According to r²SCAN+rVV10, bismuth scandium telluride (BiScTe3) [R3m] has an atomic volume of 32.4 Å3/atom.

According to DFT-r2SCAN, Mg3Ta6O11 [P-3m1] has a B_0 of 204 GPa.

At the phonons alone in r²SCAN, at 300 K level, BaMg4Ag intermetallic [Pmma] shows a conduction-electron mean free path at room temperature calculated with r2SCAN plus any correction for spin-orbit interaction of 6.4 nm and a resistivity due to phonon scattering at room temperature, calculated with the r2SCAN functional and any correction for spin-orbit interaction of 30.25 μΩ·cm.

At the DFT-r2SCAN level, the half-Heusler FeTaSb (331) surface (non-spin-polarized) (remark: may be polar) shows a γ_surf of 2.35 J m⁻².

At the a photodiode's simulation (drift-diffusion, with HSE06's gap and AMSET on r²SCAN's bands) level, SnSiO4 [Cmcm] (wavelength: 248, thickness: 2000, diameter: 80, bias: 5, gap: HSE06, bands: semilocal) shows a photodiode 3 dB bandwidth of 2.53 GHz, a quantum efficiency at a wavelength of 248 nm of 88 %, a product of 3 dB bandwidth and QE of 2.22 GHz and a saturation current density J_sat of 415.6 A/cm².

According to r²SCAN+rVV10, Cs4Na2Y2O2F10 [Fmmm] has an E_f of -3.32 eV per atom.

At the DFT-HSE06 level, PbYBi3Si3O13 [P63] shows a calculated smallest direct band-gap energy E_g,dir of 5.12 eV.

At the DFT-r2SCAN level, the Lu2Sc2SiBiTe2 (31-1) surface [C2/m] shows an electron work function of 3.66 eV.

According to r²SCAN+D4, tetragonal zircon bismuth vanadium tetraoxide [I41/amd] has a magnetic moment of 0.00 μB/atom.

According to DFT-r2SCAN, the copper aluminium disulphide (010) surface [Pmc21] has a γ_surf of 0.26 J m⁻².

According to DFT-r2SCAN, dithallium oxide [P-3m1] has a shear modulus G of 10 GPa and a Young modulus of 26 GPa.

At the DFT-r2SCAN level, Na2PtIn [P63/mmc] shows a middle principal plasma frequency normalised by the highest of 1, a total solar absorptance of a smooth, flat surface of 32 %, a visible light transmittance of a film 10 nm thick of 53 %, a −ε′/ε″ (633 nm) of 1.49, a spectral reflectance at 633 nm of 59 % and a variation of reflectance R with polarisation at 633 nm of 58 points.

According to DFT-HSE06, potassium silver aluminum oxide (K3AgAl4O8) [P21] has a calculated energy band gap of 3.89 eV.

At the DFT-r2SCAN level, ScSi [Pnma] shows a B_0 of 107 GPa.

At the anisotropic Eliashberg theory in r²SCAN level, scandium indium selenide (Sc4InSe6) [Cmcm] shows an anisotropic Migdal–Eliashberg critical temperature T_c calculated with r²SCAN of 0.0 K.

At the Meep, on r²SCAN level, barium niobium oxide (Ba2NbO4) [I4/mmm] shows an extinction ratio of the wire-grid polariser at a wavelength of 248 nm of 15.6 dB and a TM transmittance of the wire-grid polarizer at 248 nm of 59 %.

At the DFT-r2SCAN level, indium gallium bismuth arsenide (InGa3Bi3As) [R3m] shows an atomic volume of 31.1 Å3/atom.

At the optB86b-vdW level, Na2Ba6Pd [Fm-3m] shows an E_f of -0.13 eV per atom.

At the DFT-r2SCAN level, Ni2Y3B2N3 [I4/mmm] shows a B_0 of 189 GPa.

At the DFT-r2SCAN level, the (100) face of aurostibite (gold diantimonide) shows an electron work function of 4.56 eV.

At the DFT-r2SCAN level, PdPt3Se4 [P42/m] (temperature: 300) shows a highest principal lattice thermal conductivity (LTC) at room temperature from an r2SCAN phonon BTE calculation of 14.54 W/mK, a directionally averaged lattice thermal conductivity κ_l at room temperature for a monoisotopic composition (Peierls–Boltzmann equation, r2SCAN) of 13.90 W/mK, a four-phonon contribution to the total scattering rate of heat-carrying phonons at room temperature (r2SCAN) of 11 %, a Λ_50 at room temperature (phonon BTE, r2SCAN) of 179.8 nm, a lattice contribution to the thermal conductivity along a at room temperature (Boltzmann transport, r2SCAN functional) of 14.54 W/mK and a r2SCAN lattice thermal conductivity κ_L in the b direction at room temperature from the phonon Boltzmann equation of 14.54 W/mK.

According to AMSET without the carriers' screening of phonons (r²SCAN's bands fitted to HSE06's, with spin-orbit coupling), yttrium platinum antimonide [F-43m] (temperature: 900, bands: hse06, carriers: holes, doping: 19) has an AMSET thermopower at 900 K for 10¹⁹ cm⁻³ hole doping of 316 μV K⁻¹, a maximum p-type power factor at 900 K from AMSET of 77.8 μW/(cm K²), a p-type PF_max (AMSET, best axis, 900 K) of 77.8 μW/(cm K²), an AMSET p-type PF_best/PF_worst at 900 K and the optimal doping for the best axis of 1.0 and a p-type zT_max at 900 K for an assumed κ_lat of 2.02.

At the r²SCAN+U with independent particles and HSE06's gap level, silver cobalt iron oxide (Ag2CoFeO4) [R-3m] (gap: HSE06, wavelength: 193, thickness: 500) shows an optical absorption coefficient α at 193 nm of 127.71 per μm, a theoretical maximum solar cell efficiency for a film 500 nm thick of 7.0 % and an ε_∞ (IPA) of 6.80.

At the DFT-HSE06 level, aluminium monosulfide [P63/mmc] shows a calculated energy band gap of 2.32 eV.

At the r²SCAN with the gap of HSE06, with independent particles level, silver gallium aluminum selenide (Ag2GaAlSe4) [I-4] shows an extinction coefficient κ of the film at a wavelength of 248 nm of 1.16 and a refractive index n of the film at 248 nm of 2.89.

At the DFT-r2SCAN level, the (001) face of MnFe6Co2 intermetallic [C2/m] shows a γ_surf of 2.57 J m⁻².

According to DFT-r2SCAN, Th3O2S3 [I4/mmm] has a middle principal plasma frequency normalised by the highest of 1, a total solar absorptance of a smooth, flat surface of 69 %, a −ε′/ε″ (1064 nm) of 0.68, a spectral reflectance at 1064 nm of 62 % and a variation of reflectance R with polarisation at 1064 nm of 21 points.

According to HISS, ZnSi4C3N2 [Cmc21] has a calculated electronic band gap at the HISS level of 4.19 eV and a calculated excess of the smallest direct bandgap over the fundamental bandgap at the HISS level of 0.69 eV.

According to DFT-r2SCAN, titanium niobium carbide (TiNb2C3) [I41/amd] has an atomic volume of 10.9 Å3/atom.

According to DFT-r2SCAN, Cs4Al3Ti4BO16 [I-42m] has a shear modulus G of 37 GPa and a Young modulus of 99 GPa.

At the DFT-HSE06 level, dysprosium orthogallate [R3m] (remark: 4f levels left out) shows a calculated energy band gap of 4.55 eV.

At the DFT-HSE06 level, AsP7 [R3] shows a calculated smallest direct band-gap energy E_g,dir of 1.96 eV and a ρ_calc of 3.06 g/cm^3.